Calculated properties

Crystal	Symmetry	Functional	Result
LuScCl3	C2/m	DD-RSH-CAM with spin-orbit coupling	theoretical bandgap 1.48 eV
CsTeO3	R3m, no. 160	r²SCAN+rVV10	crystal density 5.93 g/cm3; formation energy ΔEcp relative to the most competing phases 189 meV atom⁻¹; energy of cohesion 3.66 eV/atom